Calculated properties

* amorphous InGaZnO4, Ga atom (bonded to 4 O at 1.82 to 1.88 Å) (the lower in coupling of 2 such), defect-free, quenched sample 1: HSE06 on r2SCAN geometries (remark: such values missed their lab check; a learned potential made the glass) ⁷¹Ga quadrupolar coupling constant C_Q 10.6 MHz
* a-Ga2O3, Ga atom (bonded to 6 O; 3.98 Å from the defect) at an O vacancy (charge +2; the missing O was bonded to 3 Ga; nearest metals Ga at 2.4 Å, Ga at 2.5 Å, Ga at 2.6 Å, Ga at 3.5 Å and Ga at 3.5 Å): LAK on r2SCAN geometries (remark: such values missed their lab check; a learned potential made the glass; includes a lasting rearrangement of the glass) ⁷¹Ga quadrupolar coupling constant C_Q -20.3 MHz